Compound	Symmetry	System	Method	Remark	Result
Ta5Ga3	I4/mcm	-	HSE	-	DOS near E_F (about ±0.4 eV) 0.450 states/eV per atom
FeCo2Ni	P4mm	-	HSE	doubtful: it includes the strain energy of another functional's geometry	ΔE_f -0.07 eV/atom
NbVO5	Pnma	-	HSEsol	-	calculated maximum gap around the Fermi energy 3.299 eV; calculated highest occupied to lowest unoccupied eigenvalue gap 3.299 eV
ZrTi4Pt3Si8	Pm	Co substituting for Pt (site 2 of 3), 1 in 6	GGA-PBEsol	-	substitution energy 0.12 eV
ScFe4Si2	P42/mnm	neutral Fe-on-Si antisite, 28-atom cell	r²SCAN	doubtful: it relaxed to a cell whose proportions differ from the given one's by over 8%	DOS near E_F (about ±0.4 eV) 0.633 states/eV per atom; spin polarization ratio near the Fermi energy -28.92 %; net spin magnetisation per cell 39.58 Bohr magnetons; largest on-site spin moment 2.811 Bohr magnetons
CaMnIn4Se8	R3m	S(Se) (next to 4 In), 1 in 16	GGA-PBEsol	-	substitution energy -0.06 eV
CsV2S2O	P4/mmm	Mn(V), 1 in 8	GGA-PBEsol	-	DOS near E_F (about ±0.4 eV) 0.390 states/eV per atom; spin polarization ratio near the Fermi energy 7.29 %; net spin magnetisation per cell 1.992 Bohr magnetons; largest on-site spin moment 3.356 Bohr magnetons
RbScGaF7	Amm2	-	HSE	-	calculated E_gap 7.28 eV
Ru3CuAl6	C2	-	HISS	-	DOS near E_F (about ±0.4 eV) 0.236 states/eV per atom
Sc4RuPd3	P4/mmm	(110) face, 9.1 Å film	GGA-PBEsol	doubtful	DOS near E_F (about ±0.2 eV) 0.565 states/eV per atom
Ti4SnBiN2	P-6m2	As substituting for Bi, 1 in 4	r²SCAN	-	unit cell dimension a 3.215 Å; unit cell dimension c 13.07 Å; average of the 12 shortest interatomic distances from the doping site 3.036 Å; relative variation of the volume per atom -2.413 %
CsRbMgSn	Amm2	Sb(Sn) (site 1 of 2), 1 in 8	GGA-PBEsol	doubtful	net spin magnetisation per cell 0.259 Bohr magnetons; largest on-site spin moment 0.015 Bohr magnetons
W6Co3NiAl6	P-6	-	EAM (force field)	-	highest Gamma-point phonon wavenumber of the calculated cell 296.7 cm-1; mixing enthalpy with respect to P-62m W3Co2Al3 and P-62m W3Ni2Al3 0.054 meV atom⁻¹
CaAl2SiO6	Cc	Cd(Al) (4-fold site), 1 in 8	HSE	-	substitution energy 8.70 eV
Mg2Zn4S5Se	Cm	Vac(S)^× (site 5 of 5), 36-atom cell	SCAN+rVV10	-	calculated maximum gap around the Fermi energy 2.537 eV; calculated highest occupied to lowest unoccupied eigenvalue gap 2.537 eV
Rb2Sb2SSe3	P1	Bi substituting for Se (site 2 of 3), 1 in 12	SevenNet-0 (machine-learned potential)	-	substitution energy 1.41 eV